Computed values

OH-terminated α-cristobalite SiO2(101) bearing 4.9 single Si–OH groups per square nanometer, Al atom (bonded to 2 C and Cl, and to O of the surface) of intact adsorbed [AlMe2Cl]2, adsorption density 0.61 nm⁻²
functional: r²SCAN+rVV10
remark: partly dissociated, with a bond stretched by over 18%
r(Al-C): 1.94 Å
r(Al-Cl): 2.32 Å
bond length between adsorbate Al and surface O: 1.92 Å
height relative to the topmost heavy atom of the surface before adsorption: 1.7 Å

hydroxylated m-ZrO2(-111) slab with 4.5 bridge-bonded OH per nm² of surface, Al atom (in CH3AlCl; bonded to C and Cl, and to 2 O of the surface) of the adsorbed product of the step O-H* + AlMe2Cl → O-AlMeCl* + CH4, adsorption density 0.75 nm⁻²
functional: r²SCAN+rVV10
remark: the product may have lower forms
r(Al-C): 1.95 Å
r(Al-Cl): 2.23 Å
shortest Al–O bond length to the surface: 1.73 Å
longest Al–O(surf) bond length: 1.81 Å
height relative to the topmost heavy atom of the surface before adsorption: 0.8 Å